Computed values

compound, space group, system, theory, remark, result
reaction CoCp2* → Co(cyclo[CCHCHCHCH])(Cp)* + H* on Co/Si-terminated CoSi(100) precovered with 1.9 (Cp) per nm², -, slab cell with a surface area of 1.56 nm², harmonic transition-state theory on rev-vdW-DF2, "this method missed its lab check on clean surfaces' barriers; may be too fast, as any rise to the separated fragments isn't counted", log10 k_fwd (s⁻¹) at 200 °C 11.1; log10 k_fwd (s⁻¹) at 300 °C 11.3; log10 k_fwd (s⁻¹) at 400 °C 11.5
Ge(001)-(2×1) with all other surface sites capped by H, -, "reaction F* + H* → HF(g) (recombinative desorption) at the two atoms of one dimer (Ge-F and Sn-H), in-plane supercell area 2.56 nm²", r2SCAN+rVV10, -, TS distance between the F and H atoms that become bonded 1.29 Å; TS bond length of the Sn–H bond that is cleaved 1.97 Å; TS bond length of the Ge–F bond that is cleaved 1.98 Å; lower bound on the imaginary frequency of the transition state 1118 cm^-1
splitting of Y(OH)2(H2O)-OY(OH)2(H2O) (Y2O3 model cluster) at the Y–O bond by H2O2 (its O–O bond remaining unbroken) under aqueous conditions, -, "3 additional explicit water molecules, 1 M etchant, pathway in which the metal first binds the incoming group", ωB97M-V/C-PCM//B3LYP-D4, "this method missed its lab check; includes the metal's uptake of water; the metal may hold too few waters; forms with a further bridge, which can be much lower, were left out", "free energy of the pre-reaction complex with respect to the isolated reactants at 25 °C -112.9 kJ/mol; ΔG_TS1 relative to the sum of the isolated reactants (Y–O bond making, T = 25 °C) -97.0 kJ/mol; relative Gibbs energy ΔG of the intermediate (bond uncleaved, incoming non-water group bound to the metal, 25 °C, separated reactants as zero) -152.3 kJ/mol; free energy of the second transition state (Y–O bond breaking) relative to the isolated reactants at 25 °C -91.4 kJ/mol; ΔG of the product complex vs. separated reactants (25 °C) -116.0 kJ/mol"
"bare cubic TaN(100), distorted", -, "surface Ta atom (bonded to 5 N, and to Cl of the adsorbate; 0.6 Å below the adsorbate-free surface's top heavy atom; one of 3 alike) beside intact adsorbed SiHCl3, coverage 0.65 per nm²", RPBE ΔSCF on r2SCAN+rVV10 geometries, "its lab check passed, but had no case like this; the thin slab distorts; the surface is metastable, as it has a lower form; partly dissociated, with a bond stretched by over 18%; the slab is probably too thin, so it may be 0.4 eV off; its calibration, in a metal, may not carry over; at best metastable, as a reacted form is lower", "Ta 4f7/2 binding energy (referenced to the Fermi level, calibrated to one measured line) 23.85 eV"
"(Sb, N) co-doped rutile TiO2 with 1 Sb replacing Ti and 1 N replacing O in 16 formula units", -, "most stable configuration found, cell and ions fully relaxed, Cm symmetry, ideal rutile axes (a ≤ b)", DFT-PBEsol, "the same calculation in r2SCAN+rVV10 missed its lab check; functionals disagree on whether it's polar; the cell is polar, so this may be a frozen ferroelectric's response; undoped rutile TiO2 comes out much too soft", a-axis soft-mode frequency 59 cm^-1; frequency of the soft mode polarized along b 59 cm^-1; soft-mode wavenumber along c 58 cm^-1; soft-mode dielectric strength normalised to the sum over all polar phonons (E ∥ a) 0.14; fractional soft-mode contribution to ε_ion along b 0.14; Δε_soft/ε_ion along c 0.40
non-crystalline HfF4, -, "ligand transfer F* + Ga(CH3)3 → CH3* + GaF(CH3)2, which hands CH3 to a top Hf atom (originally bonded to 6 F), 1.39 nm² slab cell", ωB97M-V//r2SCAN+rVV10, not checked against measurements; one site of one small amorphous model, "E_ads of the reactant prior to reaction (more negative = stronger binding) -0.90 eV; ΔEr from isolated reactants to desorbed products 0.98 eV; reaction energy with products still adsorbed, relative to the separated reactants -0.93 eV; energy change on desorption of the gaseous product 1.91 eV"
molybdenum mononitride, Pnma, "bismuth diffusing by the vacancy mechanism, on the Mo site, paired with a V_Mo, axes b < c < a, rich limits from the pure elements or spontaneous vacancy formation, competing phases ignored", DFT (r2SCAN), "this method missed its lab check; the perfect host can distort, which makes this less sure; a structure wasn't relaxed in its final electronic state; diffusion in real samples may be far faster", activation energy for diffusion including vacancy formation in the molybdenum-rich limit 2.64 eV; activation energy for diffusion including vacancy formation in the nitrogen-rich limit 1.61 eV
gas-phase ligand exchange between HfH2(CH3O)2 and SiH4 to form HfH3(CH3O) and SiH3OCH3, -, -, r2SCAN-D4//ωB97X-D3(BJ), not checked against measurements, ΔrH(298 K) 126.5 kJ/mol